Computed values

PBEsol on r²SCAN geometries predicts that a recoil event initiated on the sulfur sublattice of WS2 (2H, bonded to 3 W, 150-atom periodic cell, 0 K, lattice optimised with r2SCAN+rVV10, four-index PKA direction [-0.18 -0.82 1 0.12], 50° from the closest bond, path 0.8 Å from the W atom lying 3.9 Å ahead, ER = 11.9 eV (single run)) (remark: not checked against measurements) has an energy stored in the relaxed damage of 5.75 eV.

PBEsol on r²SCAN geometries predicts that a recoil event initiated on the arsenic sublattice of cubic AlAs (space group F-43m, no. 216) (PKA coordinated by 4 Al, 144-atom supercell, 0 K, recoil direction [-0.2 -1 -0.57], 29° from the direction to a bonded neighbor, impact parameter 1.2 Å with the Al atom 2.1 Å ahead, single trajectory, PKA energy 29.7 eV) (remark: not checked against measurements) has an energy stored in the relaxed damage of 9.51 eV.

r2SCAN gives a recoil event initiated on the indium sublattice of cubic InP (space group F-43m, no. 216) (one simulation of a primary knock-on atom with 4 bonds to phosphorus, 0 K cell of 144 atoms, launched with 10.9 eV roughly 3° off [-1-1-1] and 68° from head-on toward a bonded neighbor, launch line passing 2.2 Å from the phosphorus atom 4.4 Å ahead) (remark: not checked against measurements) an energy stored in the relaxed damage of 5.48 eV.